Simulation summary

Crystal & Symmetry & Theory & Result \\
\hline
orthorhombic Sn$_{3}$CoMn$_{2}$ & #65 & PBEsol & spin-resolved plasma frequency (majority channel) 3.3 eV; majority-spin density of states at the Fermi level 0.15 per eV per atom; EPC constant λ (majority spin) 0.16; transport EPC parameter in the majority spin channel 0.17; plasma frequency of the minority-spin carriers 2.0 eV; minority-spin DOS at E$_{F}$ 0.56 per eV per atom \\
Heusler AlHfCu$_{2}$ & - & r2SCAN & plasma energy ħω_p 5.8 eV; v$_{F}$,rms 0.82 ×10⁶ m/s; logarithmic average phonon frequency ω$_{log}$ 12 meV; ħω̄_2 17 meV; λ⟨ω²⟩ 93 meV²; phonon energy at which the cumulative electron-phonon coupling λ(ω) reaches half its total 10 meV \\